First-principles data

α-cristobalite SiO2(101) with 4.9 Cl per nm², etch step (*O)3SiCl + HF(g) → (*O)3SiF + HCl(g) (HF replacing Cl), 1.63 nm² cell by HSE06-D3(BJ)//r2SCAN+rVV10 (remark: r2SCAN+rVV10 missed its lab check on barriers) => ΔE‡ relative to the adsorbed reactants 1.40 eV, TS energy relative to isolated reactants 1.22 eV, reverse activation energy relative to the adsorbed products 1.84 eV, overall Ea (max. rise from any state to a later one, incl. desorption) 1.40 eV
otherwise H-covered Si(001)-2×1 with rebonded SB steps, reaction PH3(g) → PH2* + H* (dissociative adsorption) at the two atoms of the upper terrace's last dimer (bare Si and bare Si), 4.73 nm² cell by HSE06-D3(BJ)//r2SCAN+rVV10 with a CCSD(T) cluster correction (remark: r2SCAN+rVV10 missed its lab check on barriers) => forward reaction barrier from the adsorbed state 0.71 eV, ETS relative to separated reactants -0.08 eV, reverse barrier height Eb,rev 2.19 eV